Computed values

Task: estimate the DFT-LDA result for hexagonal WTa2S4Se2 in P-6m2.
Answer: near-Fermi-level density of states (DOS, window half-width ≈ 0.2 eV) 0.594 states/eV per atom

Q: What does DFT (PBEsol) give for rhombohedral Cd7Se3Te4 in R3m?
A: The ΔH_f is -0.44 eV atom⁻¹.

Task: estimate the DFT (PBEsol) result for tetragonal FeRh4AuGa2 in P4/mmm (on the lattice of FeRh4CuGa2).
Answer: near-Fermi-level density of states (DOS, window half-width ≈ 0.2 eV) 0.627 states/eV per atom, spin polarisation in the vicinity of the Fermi level -33.71 % and maximum local spin moment 3.098 Bohr magnetons

Task: estimate the HSE06 hybrid DFT result for tetragonal WRu4 in I4/m.
Answer: min. optical phonon freq. at Γ (imag. as negative) 118.0 cm^-1